First-principles data

body-centered cubic elemental sodium was studied in WC, where its calculated energy gap equals 0.00 eV. Measurements on it find a band gap of 0 eV (bcc, a metal, no gap).
Within PBEsol, the (11-20) surface of Mn2ZnC (R-3m) (7.0 Å film) is found to have an average nearest-neighbor distance of 2.051 Å, a z_max − z_min of the slab's atomic positions of 5.688 Å and a shortest interatomic contact of 1.859 Å.